First-principles data

Q: What does r2SCAN-D4/SMD//B3LYP-D4 give for Si-N bond breaking by H2O (aqueous, Si3N4 cluster model Si(NH$_{2}$)F$_{2}$-NH$_{2}$) (associative pathway in pure water, 3 extra explicit H2O) (remark: this method missed its lab check; ωB97M-V's Si-N barriers are far below those from measured etch rates)?
A: The Gibbs free energy barrier at 25 °C (largest rise from the reactants or any preceding minimum) is 27.6 kJ/mol and the log10 k (Eyring, per bond, k in s⁻¹, 25 °C, pure water) is 8.0.

Q: What does DLPNO-CCSD(T)/CBS//B3LYP-D4 plus ωB97M-V/SMD solvation give for the aqueous cleavage of the Si-H bond of Si(OH)F2-H by HF2⁻ (3 further explicit waters, etchant at 1 mol/L, an alternative to the lowest path found, associative path) (remark: this method missed its lab check)?
A: The Gibbs free energy barrier at 25 °C (largest rise from the reactants or any preceding minimum) is 67.1 kJ/mol.

Q: What does ωB97M-V/C-PCM//B3LYP-D4 give for the Si–Ge bond oxidation reaction between SiH$_{2}$(GeH$_{3}$)-GeH$_{3}$ (cluster representation of SiGe) and the aqueous H$_{2}$O$_{2}$/NH$_{3}$ system (3 more explicit waters, c(etchant) = 1 mol/L, etchant preassembled, oxidation in multiple steps) (remark: this method missed its lab check; ωB97M-V's barriers for Ge and SiGe are far above those from measured etch rates)?
A: The Gibbs free energy barrier at 25 °C (largest rise from the reactants or any preceding minimum) is 97.9 kJ/mol and the decadic logarithm of the Eyring–Polanyi rate per bond in s⁻¹ at 25 °C with the pre-formed etchant complex at 1 mol dm⁻³ is -4.4.

Q: What does r2SCAN-D4/SMD//B3LYP-D4 give for the aqueous oxidation of the Si-B bond of SiH2(OH)-BH3⁻ (a cluster model of boron-doped silicon) by peracetic acid (extra explicit H2O: 3, etchant: 1 mol/L, mechanism: one-step oxidation) (remark: this method missed its lab check)?
A: The Gibbs free energy barrier at 25 °C (largest rise from the reactants or any preceding minimum) is 52.6 kJ/mol and the log₁₀(k$_{TST}$/s⁻¹) per bond (25 °C, [etchant] = 1 M) is 3.6.

Task: estimate the ωB97M-V/SMD//B3LYP-D4 result for the splitting of the germanium–oxygen bond in Ge(OH)$_{3}$-OH by the joint action of HF and the H$_{3}$O⁺ cation in water (3 extra explicit H2O, [preassociated etchant] = 1 M, associative mechanism) (remark: this method missed its lab check).
Answer: Gibbs free energy barrier at 25 °C (largest rise from the reactants or any preceding minimum) 36.4 kJ/mol and decadic logarithm of the Eyring–Polanyi rate per bond in s⁻¹ at 25 °C with the pre-formed etchant complex at 1 mol dm⁻³ 6.4

Q: What does PBE0-D3(BJ)/SMD//B3LYP-D4 give for Si-O cleavage in Si(OH)$_{3}$-OPO(OH)$_{2}$ (cluster model of PSG, etchant: H$_{3}$PO$_{4}$, solvent: water) (3 additional explicit water molecules, 1 M etchant, associative mechanism) (remark: this method missed its lab check)?
A: The Gibbs free energy barrier at 25 °C (largest rise from the reactants or any preceding minimum) is 36.1 kJ/mol and the log₁₀(k$_{TST}$/s⁻¹) per bond (25 °C, [etchant] = 1 M) is 6.5.

Q: What does PBE0-D3(BJ)/SMD//B3LYP-D4 give for H$_{3}$O⁺-mediated Sc–O bond hydrolysis in Sc(OH)$_{2}$(H$_{2}$O)–OSc(OH)$_{2}$(H$_{2}$O) (Sc$_{2}$O$_{3}$ cluster model) in aqueous solution (with 3 extra water molecules treated explicitly, 1 mol L⁻¹ etchant, via hydrolysis) (remark: this method missed its lab check; the metal has fewer neighbors than in many solids, so may react far more easily than its film; the metal may hold too few waters; ωB97M-V's barriers on metals are below measured ones; forms with a further bridge, which can be much lower, were left out)?
A: The Gibbs free energy barrier at 25 °C (largest rise from the reactants or any preceding minimum) is 52.4 kJ/mol and the log₁₀(k$_{TST}$/s⁻¹) per bond (25 °C, [etchant] = 1 M) is 3.6.

Task: estimate the LC-ωPBE-D3(BJ)/SMD//B3LYP-D4 result for the aqueous cleavage of the Sn-O bond of Sn(OH)3-OGa(OH)2(H2O) (a cluster model of an oxide of In, Ga, Zn or Sn, such as IGZO or ITO) by HCl (1 M pre-complexed etchant, +3 explicit H2O, new metal-ligand bond forms first) (remark: this method missed its lab check; the metal has fewer neighbors than in many solids, so may react far more easily than its film; the metal may hold too few waters; ωB97M-V's barriers on metals are below measured ones; forms with a further bridge, which can be much lower, were left out).
Answer: Gibbs free energy barrier at 25 °C (largest rise from the reactants or any preceding minimum) 48.8 kJ/mol and decadic logarithm of the Eyring–Polanyi rate per bond in s⁻¹ at 25 °C with the pre-formed etchant complex at 1 mol dm⁻³ 4.2